DFT results

r²SCAN predicts that the (Li$_\text{i}$–Lu$_\text{Hf}$) defect complex in monoclinic hafnium oxide (charge state 0) (remark: such values missed their lab check) has an O 1s E$_B$(defective) − E$_B$(pristine), initial state only, single atom, 3rd highest value of 3 kinds of site at 3.3 Å from the defect centre of -0.22 eV, an initial-state O 1s core-level binding energy shift relative to the pristine crystal for an atom 3.3 Å from the defect center (2nd highest value among 3 inequivalent site types at that distance) of -0.08 eV, an initial-state O 1s ΔBE referenced to the defect-free host (1 atom, distance to defect center 3.3 Å, algebraic maximum over 3 nonequivalent sites at that distance) of 0.18 eV, an O 1s initial-state CLS (binding-energy scale, perfect-crystal reference) of one atom at a distance of 3.9 Å from the defect centre of 0.04 eV, an O 1s initial-state CLS (binding-energy scale, perfect-crystal reference) of one atom at a distance of 4.8 Å from the defect centre of 0.18 eV and an O 1s initial-state CLS (binding-energy scale, perfect-crystal reference) of one atom at a distance of 5.2 Å from the defect centre of 0.19 eV.

r²SCAN gives the (Y$_\text{Zr}$–Nb$_\text{Zr}$) defect complex in monoclinic zirconia (P2$_1$/c, no. 14) (charge state 0) (remark: such values missed their lab check) an O 1s initial-state CLS (binding-energy scale, perfect-crystal reference) of one atom at a distance of 0.6 Å from the defect centre of 0.31 eV, an initial-state O 1s core-level binding-energy shift relative to the perfect crystal (single atom 2.4 Å from the defect center, lower value of the 2 inequivalent sites at that distance) of -0.27 eV, an O 1s BE shift vs. defect-free bulk in the initial-state approximation (single atom 2.4 Å from the defect centre, higher-valued of 2 environments at this distance) of 0.29 eV, an O 1s initial-state CLS (binding-energy scale, perfect-crystal reference) of one atom at a distance of 2.5 Å from the defect centre of -0.28 eV, an O 1s initial-state CLS (binding-energy scale, perfect-crystal reference) of one atom at a distance of 2.8 Å from the defect centre of 0.62 eV and an O 1s initial-state CLS (binding-energy scale, perfect-crystal reference) of one atom at a distance of 2.9 Å from the defect centre of 0.06 eV.

r²SCAN predicts that the (H$_\text{i}$–Y$_\text{Al}$) defect complex in sapphire (alumina) (charge state +1) (remark: such values missed their lab check) has an O 1s initial-state CLS (binding-energy scale, perfect-crystal reference) of one atom at a distance of 4.3 Å from the defect centre of 0.48 eV.

r²SCAN gives a Zn$_\text{Ti}$ center in anatase titanium dioxide (I4$_1$/amd, no. 141) (charge state 0) (remark: such values missed their lab check; metastable, as the same atoms form a lower defect) an O 1s initial-state CLS (binding-energy scale, perfect-crystal reference) of one atom at a distance of 1.9 Å from the defect centre of -0.25 eV, a mean initial-state O 1s binding energy shift of 2 atoms at 2.0 Å from the defect centre, relative to the pristine crystal of -0.17 eV, an O 1s initial-state CLS (binding-energy scale, perfect-crystal reference) of one atom at a distance of 2.1 Å from the defect centre of -0.07 eV, an O 1s initial-state CLS (binding-energy scale, perfect-crystal reference) of one atom at a distance of 2.2 Å from the defect centre of -0.38 eV, an O 1s initial-state CLS (binding-energy scale, perfect-crystal reference) of one atom at a distance of 2.6 Å from the defect centre of 2.20 eV and a mean initial-state O 1s binding energy shift of 2 atoms at 3.8 Å from the defect centre, relative to the pristine crystal of -0.01 eV.

r²SCAN predicts that the (F$_\text{O}$–Ca$_\text{Ga}$) defect complex in beta-gallium oxide (C2/m, no. 12) (net charge 0, O and Ga sites with O–Ga bond lengths of 1.84–1.94 Å (×3) and 1.94–2.07 Å (×6) respectively) (remark: such values missed their lab check) has an O 1s initial-state CLS (binding-energy scale, perfect-crystal reference) of one atom at a distance of 3.1 Å from the defect centre of 0.05 eV, an O 1s initial-state CLS (binding-energy scale, perfect-crystal reference) of one atom at a distance of 3.4 Å from the defect centre of -0.51 eV, an O 1s initial-state CLS (binding-energy scale, perfect-crystal reference) of one atom at a distance of 3.6 Å from the defect centre of 0.28 eV, an O 1s E$_B$(defective) − E$_B$(pristine), initial state only, single atom, 3rd highest value of 3 kinds of site at 3.7 Å from the defect centre of 0.02 eV, an initial-state O 1s core-level binding energy shift relative to the pristine crystal for an atom 3.7 Å from the defect center (2nd highest value among 3 inequivalent site types at that distance) of 0.11 eV and an initial-state O 1s ΔBE referenced to the defect-free host (1 atom, distance to defect center 3.7 Å, algebraic maximum over 3 nonequivalent sites at that distance) of 0.26 eV.

r²SCAN gives the (F$_\text{O}$–F$_\text{O}$) defect complex in alpha-quartz germanium dioxide (P3$_1$21, no. 152) (charge state 0) (remark: such values missed their lab check) an O 1s initial-state CLS (binding-energy scale, perfect-crystal reference) of one atom at a distance of 4.3 Å from the defect centre of -0.10 eV, a Ge 2p initial-state CLS (binding-energy scale, perfect-crystal reference) of one atom at a distance of 4.5 Å from the defect centre of -0.06 eV and a mean initial-state O 1s binding energy shift of 2 atoms at 4.8 Å from the defect centre, relative to the pristine crystal of 0.28 eV.

r²SCAN predicts that the (H$_\text{i}$–P$_\text{Si}$) defect complex in zircon-type hafnium silicate (charge state -2) (remark: such values missed their lab check) has an O 1s initial-state CLS (binding-energy scale, perfect-crystal reference) of one atom at a distance of 3.2 Å from the defect centre of -0.81 eV, an O 1s initial-state CLS (binding-energy scale, perfect-crystal reference) of one atom at a distance of 3.4 Å from the defect centre of -2.28 eV, an O 1s initial-state CLS (binding-energy scale, perfect-crystal reference) of one atom at a distance of 3.6 Å from the defect centre of -1.17 eV, an O 1s initial-state CLS (binding-energy scale, perfect-crystal reference) of one atom at a distance of 4.1 Å from the defect centre of -0.68 eV and an O 1s initial-state CLS (binding-energy scale, perfect-crystal reference) of one atom at a distance of 4.3 Å from the defect centre of -0.61 eV.

r²SCAN gives a B$_\text{Be}$ center in wurtzite beryllium oxide (P6$_3$mc, no. 186) (charge state -3) (remark: such values missed their lab check) an O 1s initial-state CLS (binding-energy scale, perfect-crystal reference) of one atom at a distance of 1.4 Å from the defect centre of -2.54 eV, an O 1s initial-state CLS (binding-energy scale, perfect-crystal reference) of one atom at a distance of 1.8 Å from the defect centre of -2.23 eV, an O 1s initial-state CLS (binding-energy scale, perfect-crystal reference) of one atom at a distance of 2.2 Å from the defect centre of -3.11 eV, an O 1s initial-state CLS (binding-energy scale, perfect-crystal reference) of one atom at a distance of 2.4 Å from the defect centre of -3.37 eV, an O 1s initial-state CLS (binding-energy scale, perfect-crystal reference) of one atom at a distance of 2.7 Å from the defect centre of -1.94 eV and an O 1s initial-state CLS (binding-energy scale, perfect-crystal reference) of one atom at a distance of 2.8 Å from the defect centre of -2.02 eV.

r²SCAN gives the (N$_\text{O}$–Al$_\text{Y}$) defect complex in cubic yttrium oxide (Ia$\bar{3}$, no. 206) (charge state -1, at the Y site coordinated by 6 O at 2.25–2.33 Å) (remark: such values missed their lab check) an O 1s initial-state CLS (binding-energy scale, perfect-crystal reference) of one atom at a distance of 2.3 Å from the defect centre of -0.15 eV, an O 1s initial-state CLS (binding-energy scale, perfect-crystal reference) of one atom at a distance of 2.4 Å from the defect centre of -0.13 eV, an O 1s initial-state CLS (binding-energy scale, perfect-crystal reference) of one atom at a distance of 2.6 Å from the defect centre of -0.17 eV, a mean initial-state O 1s binding energy shift of 2 atoms at 2.8 Å from the defect centre, relative to the pristine crystal of -0.79 eV, a mean initial-state O 1s binding energy shift of 2 atoms at 3.6 Å from the defect centre, relative to the pristine crystal of -0.30 eV and an O 1s initial-state CLS (binding-energy scale, perfect-crystal reference) of one atom at a distance of 3.8 Å from the defect centre of -0.30 eV.

r²SCAN predicts that the (V$_\text{O}$–Zn$_\text{Cu}$) defect complex in cubic cuprous oxide (Pn$\bar{3}$m, no. 224) (charge state +1) (remark: such values missed their lab check) has an O 1s initial-state CLS (binding-energy scale, perfect-crystal reference) of one atom at a distance of 2.7 Å from the defect centre of 0.52 eV and an O 1s initial-state CLS (binding-energy scale, perfect-crystal reference) of one atom at a distance of 3.7 Å from the defect centre of 0.27 eV.

r²SCAN gives the (W$_\text{Hf}$–C$_\text{O}$) defect complex in HZO (Pc, no. 7) (polar o-phase, (001) planes stacked Hf/Zr/Hf/Zr, q = 0, O site with 2 × d(Hf–O) of 2.04–2.13 Å and 1 × d(Zr–O) of 2.17 Å) (remark: such values missed their lab check) an O 1s initial-state CLS (binding-energy scale, perfect-crystal reference) of one atom at a distance of 2.2 Å from the defect centre of 0.24 eV, an O 1s initial-state CLS (binding-energy scale, perfect-crystal reference) of one atom at a distance of 2.3 Å from the defect centre of 0.49 eV, an O 1s initial-state CLS (binding-energy scale, perfect-crystal reference) of one atom at a distance of 2.4 Å from the defect centre of 0.04 eV, an O 1s initial-state CLS (binding-energy scale, perfect-crystal reference) of one atom at a distance of 2.5 Å from the defect centre of 0.26 eV, an O 1s initial-state CLS (binding-energy scale, perfect-crystal reference) of one atom at a distance of 2.6 Å from the defect centre of 0.28 eV and an O 1s initial-state CLS (binding-energy scale, perfect-crystal reference) of one atom at a distance of 3.0 Å from the defect centre of -0.06 eV.

r²SCAN predicts that the (N$_\text{O}$–Ge$_\text{La}$) defect complex in A-lanthanum oxide (charge state +2, at the O site coordinated by 4 La at 2.37–2.45 Å) (remark: such values missed their lab check) has an O 1s initial-state CLS (binding-energy scale, perfect-crystal reference) of one atom at a distance of 3.7 Å from the defect centre of 0.21 eV, an O 1s initial-state CLS (binding-energy scale, perfect-crystal reference) of one atom at a distance of 4.0 Å from the defect centre of 0.10 eV and an O 1s initial-state CLS (binding-energy scale, perfect-crystal reference) of one atom at a distance of 4.2 Å from the defect centre of -0.13 eV.

r²SCAN gives the (V$_\text{La}$–Hf$_\text{Al}$) defect complex in rhombohedral lanthanum aluminate (R$\bar{3}$c, no. 167) (charge state -2) (remark: such values missed their lab check) an initial-state chemical shift of the oxygen 1s binding energy with respect to the defect-free host, averaged over 2 atoms 3.3 Å from the defect centre (3rd of 3 environments at that distance in descending order of value) of -0.45 eV, an initial-state O 1s core-level binding energy shift relative to the pristine crystal for an atom 3.3 Å from the defect center (2nd highest value among 3 inequivalent site types at that distance) of -0.33 eV, an initial-state O 1s ΔBE referenced to the defect-free host (1 atom, distance to defect center 3.3 Å, algebraic maximum over 3 nonequivalent sites at that distance) of 0.04 eV, an O 1s initial-state CLS (binding-energy scale, perfect-crystal reference) of one atom at a distance of 3.4 Å from the defect centre of 0.02 eV, an O 1s initial-state CLS (binding-energy scale, perfect-crystal reference) of one atom at a distance of 4.1 Å from the defect centre of -0.56 eV and an O 1s initial-state CLS (binding-energy scale, perfect-crystal reference) of one atom at a distance of 4.2 Å from the defect centre of -0.40 eV.

r²SCAN predicts that the (Zn$_\text{In}$–Sn$_\text{In}$) defect complex in bixbyite indium oxide (Ia$\bar{3}$, no. 206) (charge state 0, In site with 6 O neighbours at 2.13–2.23 Å and In site with 6 O neighbours at 2.18 Å) (remark: such values missed their lab check) has an initial-state O 1s core-level binding-energy shift relative to the perfect crystal (single atom 3.6 Å from the defect center, lower value of the 2 inequivalent sites at that distance) of -0.34 eV and an average initial-state O 1s core-level shift (CLS, binding-energy scale) from pristine bulk for 2 atoms in the shell 3.6 Å from the defect center, higher in value of the shell's 2 environments of 0.30 eV.

r²SCAN predicts that the (V$_\text{O}$–F$_\text{O}$) defect complex in romarchite (tin monoxide) (charge state +1) (remark: such values missed their lab check) has a mean initial-state O 1s binding energy shift of 2 atoms at 2.9 Å from the defect centre, relative to the pristine crystal of 0.23 eV, a mean initial-state O 1s binding energy shift of 2 atoms at 3.1 Å from the defect centre, relative to the pristine crystal of 0.41 eV, an O 1s initial-state CLS (binding-energy scale, perfect-crystal reference) of one atom at a distance of 4.0 Å from the defect centre of 0.20 eV, an O 1s initial-state CLS (binding-energy scale, perfect-crystal reference) of one atom at a distance of 4.1 Å from the defect centre of 0.28 eV, a mean initial-state O 1s binding energy shift of 2 atoms at 4.8 Å from the defect centre, relative to the pristine crystal of 0.28 eV and an O 1s initial-state CLS (binding-energy scale, perfect-crystal reference) of one atom at a distance of 4.9 Å from the defect centre of 0.16 eV.